Calculated properties

We ran r2SCAN+rVV10 on the coincidence interface of NiAl(110) with two sheets of graphene (matched at 9:20 surface cells, rotated by 30°, graphene strained by 0.8% and -1.2%) (remark: an idealized interface) and found that its shortest Al-C distance across the interface is 3.58 Å and its shortest Ni-C distance across the interface is 3.73 Å.